DFT results

Calculations on C3 O1 Zr4 (space group Pm-3m) with PBEsol yield a DOS near E<sub>F</sub> (about ±0.4 eV) of 0.270 states/eV per atom, a G<sub>VRH</sub> of 170.7 GPa, a VRH Young's modulus of 413.8 GPa, a maximum zone-centre vibrational frequency of the computational cell of 529.3 1/cm, a polycrystalline Poisson's ratio ν (Hill average) of 0.212 and a longitudinal acoustic velocity (polycrystalline average) of 8.198 km s⁻¹.
Calculations on Ga1 Y1 Zn1 (space group P6<sub>3</sub>mc) with MS-B86bl yield a DOS near E<sub>F</sub> (about ±0.2 eV) of 0.245 states/eV per atom.
With r2SCAN, we obtain for Cd4Se3S (space group P-43m) a maximum zone-centre vibrational frequency of the computational cell of 254.7 1/cm and a ΔE<sub>mix</sub> vs. F-43m CdS and F-43m CdSe of 4.052 meV atom⁻¹.
With MS-B86bl, we obtain for O4 Se1 Te1 (space group C222<sub>1</sub>) (remark: doubtful: the cell and its end members may not have kept one structure) a ΔE<sub>mix</sub> vs. P41212 TeO<sub>2</sub> and P41212 SeO<sub>2</sub> of 16.30 meV atom⁻¹.
With rVV10, we obtain for SnSTe (space group P63mc) (+2% uniaxial strain along [1-100]) a DOS near E<sub>F</sub> (about ±0.2 eV) of 0.393 states/eV per atom, a strain energy per atom of 0.479 meV atom⁻¹ and a uniaxial normal stress (compression negative) of 0.436 GPa.
Calculations on CaAuPdGe2 (space group I-4m2) with HSE06 yield a ΔE<sub>f</sub> of -0.61 eV per atom.
Calculations on Sc4AlGaN2 (space group P-6m2) with PBEsol yield a DOS near E<sub>F</sub> (about ±0.2 eV) of 0.553 states/eV per atom, a G<sub>VRH</sub> of 79.70 GPa, a VRH Young's modulus of 193.9 GPa, a C<sub>11</sub> of 224.4 GPa, a C<sub>12</sub> of 63.84 GPa and a C<sub>13</sub> of 55.34 GPa.
With PBEsol, we obtain for F6 Mn1 Rb2 V1 (space group Fm-3m) (remark: without LO-TO splitting) a maximum zone-center phonon frequency (no LO-TO splitting) of 453 1/cm.
Calculations on CsNa2Bi (space group Pmmn) (-1% uniaxial strain along [010]) with HSE12s yield a volume of 40.7 Å^3/atom.
Calculations on Rb4BeAs2 (space group R-3m) with SevenNet-l3i5 (machine-learned potential) yield a ΔE<sub>f</sub> of -0.41 eV per atom.
With PET-OMAD-S (machine-learned potential), we obtain for Hf1 O8 Sr6 (space group Fm-3m) a softest optical mode frequency at q = 0 (negative if unstable) of 69.38 1/cm, a κ<sub>l</sub>,avg (300 K) of 4.431 W/m·K and a direction-averaged lattice contribution to the thermal conductivity at 300 K with every element isotopically pure of 4.440 W/m·K.
With LDA, we obtain for stannite-type Cu<sub>2</sub>CdSnTe<sub>4</sub> (+2.25% uniaxial deformation along [100]) a softest optical mode frequency at q = 0 (negative if unstable) of 44.40 1/cm.
Calculations on BeZnSe2 (space group P-4m2) (+2% uniaxial strain along [001], other dimensions held) with SOGGA yield a theoretical bandgap energy of 2.26 eV.
Calculations on Ag2 Cu1 Mg1 (space group I4/mmm) with r²SCAN+SOC yield a theoretical bandgap energy of 0.00 eV.
Calculations on Cu2 In1 Rh1 (space group I-4m2) with r2SCAN yield a phonon-limited basal-plane resistivity at 300 K of 9.850 μΩ·cm, an e-ph resistivity at 300 K (I ∥ c) of 5.070 μΩ·cm, an EPC constant λ of 0.238 and an electron mean free path (EMFP) at 300 K of 14.58 nm.
Calculations on Cu3 Fe1 In2 S6 (space group C2) with PET-OMat-S (machine-learned potential) (remark: not the ground state) yield a B<sub>0</sub> of 70 GPa.